AuCoF₆, Rh on the Co site in a sheet, 1 out of 4 | DFT-PBEsol | total magnetic moment per cell 12 Bohr magnetons | highest spin magnetic moment among all atomic sites 2.811 Bohr magnetons
ScPdSn (#190), neutral Pd vacancy defect (10-fold site), periodic cell with 36 atoms | DFT (r2SCAN) | DOS within ~0.4 eV of E_F 0.393 states/eV per atom
WFe₄Al (#216), Ga on the Al site, 1 out of 4 | v2-sregTM | DOS within ~0.4 eV of E_F 0.797 states/eV per atom | near-E_F spin polarization -6.23 % | total magnetic moment per cell 26.18 Bohr magnetons | highest spin magnetic moment among all atomic sites 1.822 Bohr magnetons
Ta₂VO₆ (#136), (100) slab, 9.5 Å thick | r2SCAN+rVV10 (remark: not the ground state) | ionization energy 5.19 eV
Ca₅Mg₄Y (#123), (101) slab, 7.6 Å thick | hybrid DFT (HSE06) | DOS within ~0.2 eV of E_F 0.896 states/eV per atom
Nb2Ir2In (P4/mbm), (100) surface, 7.7 Å film | r2SCAN+D3(BJ)+SOC | work function φ 4.28 eV
TiW2Mn (F-43m) | hybrid DFT (HSE06) | DOS within ~0.2 eV of E_F 0.684 states/eV per atom | average Fermi velocity 4.540 10⁵ m/s
LaScPd₂ (#123), (110) slab, 11.9 Å thick | MACE-MPA-0 (machine-learned potential) | E_surf 0.74 J m⁻²
Pb₃Sn₃Te₅Se (#12) | DFT (r2SCAN) | calculated bandgap energy 0.34 eV
PtCuAl₆ (#47), Si on the Al site (site 1 of 3), 1 out of 24 | DFT-PBEsol | energy of substitution 0.26 eV
GeO, Al on the Ge site in a sheet, dopant: Al, 12.5% | hybrid DFT (HSE06) | thickness between the outermost atoms 2.276 Å | ⟨d⟩ from the doped site to its 3 NNs 1.788 Å | relative change in area per atom 1.783 %
HfZrTaS₆ (#149), two-dimensional crystal, layer number N = 1 | rVV10 | work function φ 5.38 eV